Calculated properties

Crystal, System, Functional, Remark, Anharmonic wavenumber (Morse estimate) [cm-1]
"hydroxylated α-cristobalite SiO₂(101) (single silanols, 4.9 OH/nm²)", "band of the O-H stretch of weakly hydrogen-bonded OH bonded to Si (the higher in wavenumber of 2 such; 2 modes per cell) at the reacting site before the step O-SiMe3* + Si2Cl6 → O-Si(SiCl3)Cl2* + SiMe3Cl (earlier: SiMe3(NMe2) binds at O-H and loses NMe2 as HNMe2; SiCl3 = trichlorosilyl), 1.6 nm² supercell", r2SCAN+rVV10, such values missed their lab check in r2SCAN+rVV10; rough for a hydrogen-bonded group, 3557
β-Si₃N₄(0001) with surface densities of 6.0 nm⁻² for NH₂ and 6.0 nm⁻² for NH, "band of the symmetric N-H stretch of weakly hydrogen-bonded NH2 bonded to Si (2 modes per cell) at the reacting site after the step N-H* + Mo(NtBu)2(NMe2)2 → N-Mo(NtBu)2(NMe2)* + HNMe2, 1.5 nm² supercell", r2SCAN+rVV10, such values missed their lab check in r2SCAN+rVV10; the product may have lower forms; rough for a hydrogen-bonded group, 3309
"monoclinic HfO₂(001) surface after amination, with 3.8 bridging NH₂ per nm² and 3.8 bridging OH per nm²", "band of the symmetric N-H stretch of weakly hydrogen-bonded NH2 bonded to two Hf (2 modes per cell) at the reacting site after the step N-H* + HfCl4 → N-HfCl3* + HCl, 1.1 nm² supercell", r2SCAN+rVV10, such values missed their lab check in r2SCAN+rVV10; the product may have lower forms; rough for a hydrogen-bonded group, 3287
amorphous InGaZnO4 with 6.9 OH per nm², "band of the O-H stretch of hydrogen-bonded OH bonded to Ga and Hf (one mode per cell) at the reacting site after the step O-HfCl3* + H2O → O-HfCl2(OH)* + HCl (earlier: HfCl4 binds at O-H and loses Cl as HCl), 1.2 nm² cell", r2SCAN+rVV10, "such values missed their lab check in r2SCAN+rVV10; one small patch, and a learned potential made the glass; other bonds also changed, which the equation doesn't show; the product may have lower forms; rough for a hydrogen-bonded group", 3363